crystal, symmetry, system, theory, calculated band gap [eV], expt.
Sc2CuS, -, "(110)-oriented film, around 10 Å in thickness, indices relative to the ordered structure's axes", HSE06, 0.0, -
ordered MgS0.6Te0.2Se0.2, "Imm2, orthorhombic", -, r2SCAN, 1.5, -
CdHg2Se3, Cmc21, -, mBEEF, 0.0, -
ordered Hg0.25Zn0.75S0.25Se0.75, "Cm, monoclinic", -, HSE06, 1.5, -
In5AsSb4, Cm, "(010) surface, 6.8 Å film", HISS+SOC, 0.8, -
WSTe, "Imm2, orthorhombic", "2D slab, 2-layer", r2SCAN, 1.2, -
ordered Cu2SiTe0.5Se2.5, "P1, triclinic", -, revPBE0, 2.0, -
Rb2SrSnTe4, "I-42m, tetragonal", "(0 0 1) surface, 11.9 Å slab", HSE06, 1.6, -
SbNbO4, "C2/c, monoclinic", -, HSE06, 3.3, SbNbO4 (Pna21): band gap = 3.1 eV (powder)
ordered Ba0.5Sr1.5GeAs2, "P2_1, monoclinic", -, HSEsol, 1.0, -
Cs2AuMnBr6, "I4/mmm, tetragonal", "(1 0 0) surface, 15.4 Å slab", HISS, 1.6, -
TiO2, "C2/c, monoclinic", -, vdW-DF3-opt1, 3.5, "TiO2 (anatase, I41/amd): band gap = 3.2 eV"
In2GaN3, "P-3m1, trigonal", -, HSE06, 1.5, -
ordered SrPd2Sn0.5Ge1.5, "P-4m2, tetragonal", -, r2SCAN+SOC, 0.0, -
K2TlBr3, "Immm, orthorhombic", "(0 1 0) surface, 16.3 Å slab", HSE06, 4.6, -
VN, "I4_1md, tetragonal", "(1 1 0) surface, 6.6 Å slab", HISS, 1.3, "bulk VN (NaCl type, Fm-3m): band gap = 0 eV (a metal, no gap)"